DFT results

[DFT-r2SCAN] V-Ir-Pd compound VIr₂Pd (Amm2, no. 38): electrons per atom (filled shells, V 3d) = 3.8, band centre from the Fermi level (filled shells, V 3d) = -2.51 eV, electrons per atom (filled shells, Ir 5d) = 7.9, band centre from the Fermi level (filled shells, Ir 5d) = -3.70 eV, electrons per atom (filled shells, Pd 4d) = 9.1, band centre from the Fermi level (filled shells, Pd 4d) = -4.04 eV
[r2SCAN+rVV10] Cs3AuTe (P21/m): electrons per atom (filled shells, Cs 5p) = 6.0, band centre from the valence band top (filled shells, Cs 5p) = -9.82 eV, electrons per atom (filled shells, Au 5d) = 9.9, band centre from the valence band top (filled shells, Au 5d) = -3.32 eV, electrons per atom (filled shells, Te 5s) = 1.8, band centre from the valence band top (filled shells, Te 5s) = -10.11 eV
[r2SCAN+rVV10] cesium lead cadmium sulfide Cs₂PbCd₂S₄ (C2/m, no. 12): electrons per atom (filled shells, Cs 5p) = 6.0, band centre from the valence band top (filled shells, Cs 5p) = -8.33 eV, electrons per atom (filled shells, Pb 6s) = 2.0, band centre from the valence band top (filled shells, Pb 6s) = -6.80 eV, electrons per atom (filled shells, Pb 6p) = 1.6, electrons per atom (filled shells, Cd 4d) = 10
[DFT-r2SCAN] Ni-Rh-Ir-Pt compound Ni₂Rh₂IrPt₂ (C2/m, no. 12): electrons per atom (filled shells, Ni 3d) = 8.7, band centre from the Fermi level (filled shells, Ni 3d) = -2.25 eV, electrons per atom (filled shells, Rh 4d) = 8.2, band centre from the Fermi level (filled shells, Rh 4d) = -2.96 eV, electrons per atom (filled shells, Ir 5d) = 7.9, band centre from the Fermi level (filled shells, Ir 5d) = -3.49 eV